First-principles data

a free-standing (0001) film of 6 cation layers cut from α (corundum, R-3c) Ga2O3, indexed on a 5.0 × 5.0 × 13.4 Å cell, with 2 H2O taken up on each face per 22 Å² cell by r2SCAN+rVV10 (remark: not checked against measurements) => surface stress along the 4.99 Å cell edge (tensile positive) -1.59 N/m, in-plane surface stress normal to the 4.99 Å lattice vector (positive = tensile) -1.31 N/m, magnitude of the surface shear stress along the 4.99 Å cell edge 1.41 N/m